Simulation summary

According to ωB97M-V/C-PCM//B3LYP-D4, Si–O bond rupture in Si(OH)3-OH on reaction with H3PO4 in aqueous medium (6 added explicit waters, c(etchant) = 1 mol/L, associative path instead of the lowest path located) (remark: this method missed its lab check) has a maximum Gibbs energy rise from the reactants or any minimum to a later transition state at 25 °C of 77.4 kJ/mol.
At the r2SCAN-D4/SMD//B3LYP-D4 level, Si–N bond cleavage by aqueous HF2⁻ in the silicon nitride cluster model Si(OH)3-NHSi(NH2)3 (associative attack at 1 molar etchant, with 3 more water molecules included explicitly) (remark: this method missed its lab check; ωB97M-V's Si-N barriers are far below those from measured etch rates) shows a maximum Gibbs energy rise from the reactants or any minimum to a later transition state at 25 °C of 62.9 kJ/mol and a log10 of the pseudo-first-order Eyring rate constant per bond in s⁻¹ at 25 °C and 1 mol/L etchant of 1.8.
According to r2SCAN-D4/SMD//B3LYP-D4, the aqueous oxidation of the Si-H bond in SiF3-H by H2O2 with HCl (stepwise oxidation by 1 molar preassociated etchant with 3 added explicit waters) (remark: this method missed its lab check) has a maximum Gibbs energy rise from the reactants or any minimum to a later transition state at 25 °C of 44.8 kJ/mol and a log10 of the reaction rate per bond in 1/s from the Eyring equation at 25 °C with the preassociated etchant complex at 1 M of 5.0.
According to ωB97M-V/C-PCM//B3LYP-D4, acid-mediated (H3O⁺) hydrolytic scission of the Si–O bond in aqueous SiF3-OSn(OH)3 (a molecular model of tin silicate) (3 added explicit waters, c(etchant) = 1 mol/L, associative path instead of the lowest path located) (remark: this method missed its lab check; the metal has fewer neighbors than in many solids, so may react far more easily than its film; the metal may hold too few waters; forms with a further bridge, which can be much lower, were left out) has a maximum Gibbs energy rise from the reactants or any minimum to a later transition state at 25 °C of 43.8 kJ/mol.